First-principles data

amorphous oxide of Ga and Zn in the atomic ratio 1:1, O atom (neighbours Ga at 1.83 Å (which has 4 O), Zn at 1.94 Å (4 O), Zn at 2.01 Å (5 O); 1.5 Å from the defect) at an O vacancy (charge +2; the missing O was bonded to 4 Zn; nearest metals Zn at 1.8 Å, Zn at 2.1 Å, Zn at 2.4 Å, Zn at 2.5 Å and Ga at 3.0 Å) / r²SCAN (remark: not checked against measurements; a learned potential made the glass; without the cell's charged background, about 0.2 eV higher per unit of positive charge; with the core hole its sign may differ) / initial-state O 1s binding-energy shift (relative to its element's mean in the defect-free film) -0.09 eV / initial-state O 1s binding-energy shift (relative to the same atom without the defect) 0.47 eV